mBEEF run on Co3Ni2Si5 [P4/mmm] (remark: doubtful: it includes the strain energy of another functional's geometry) finished: formation energy from the elements = -0.3 eV/atom
DFT (LDA) run on MgCdS2 [Pmc21] (remark: doubtful: it includes the strain energy of another functional's geometry) finished: formation energy from the elements = -1.1 eV/atom
r2SCAN+rVV10 run on Ru4Zr5Sc [P4/mmm] finished: formation energy from the elements = -0.5 eV/atom
DFT-r2SCAN run on Ba2N2F [C2/c] finished: formation energy from the elements = -1.7 eV/atom
PET-MAD-S 1.6 (machine-learned potential) run on ZnAl5Y4 [Amm2] finished: formation energy from the elements = -0.5 eV/atom
r2SCAN-L run on BiSbSSeTe [Pm] (remark: doubtful: it includes the strain energy of another functional's geometry) finished: formation energy from the elements = -0.3 eV/atom
HSE06+D3(BJ) run on niobium(IV) fluoride [I4/mmm] (remark: doubtful: it includes the strain energy of another functional's geometry) finished: formation energy from the elements = -2.9 eV/atom
SevenNet-l3i5 (machine-learned potential) run on Hf2N2Se [Immm] finished: formation energy from the elements = -1.7 eV/atom
SevenNet-0 (machine-learned potential) run on BiSc2La2Sb [I4mm] finished: formation energy from the elements = -0.8 eV/atom
DFT (LDA) run on W4Ti3 [R-3m] (remark: doubtful: it includes the strain energy of another functional's geometry) finished: formation energy from the elements = 0.0 eV/atom
r2SCAN+SOC run on GaPtMg2Sr [I4mm] (remark: doubtful: it includes the strain energy of another functional's geometry) finished: formation energy from the elements = -0.6 eV/atom
DFT-r2SCAN run on ZnAuCsSe2 [Cmme] finished: formation energy from the elements = -0.9 eV/atom
r2SCAN+rVV10 run on ZrIn2I6 [R-3], 2D form, layer number N = 1 finished: formation energy from the elements = -1.0 eV/atom
MS-B86bl run on GeBiTe3 [P21/m], 2D form, layer number N = 1 (remark: doubtful: it includes the strain energy of another functional's geometry) finished: formation energy from the elements = -0.1 eV/atom
DFT-HSE06 run on TiWHf2O8 [Immm] (remark: doubtful: it includes the strain energy of another functional's geometry) finished: formation energy from the elements = -3.0 eV/atom
DFT (LDA) run on ordered Hf0.5Zr1.5Al [P-3m1] finished: formation energy from the elements = -0.4 eV/atom